DFT results

| Compound | Symmetry | Functional | Result |
|---|---|---|---|
| cubic Ni4TiSiO8 | F-43m, No. 216 | GGA-PBEsol | mass per unit volume 5.389 g/cm^3; average nearest-neighbor distance ⟨dNN⟩ 1.823 Å; lattice parameter along the a axis 8.147 Å; mean distance between the silicon site and the 4 closest atoms 1.673 Å |
| In2S2Se | Cc | GGA-PBEsol | average volume per atom 23 Å³/atom |
| monoclinic In2GeSiO7 | Cm, No. 8 | GGA-PBEsol | average volume per atom 12 Å³/atom |
| trigonal ordered CdSe0.75Te0.25 | P3m1, No. 156 | GGA-PBEsol | average volume per atom 29 Å³/atom |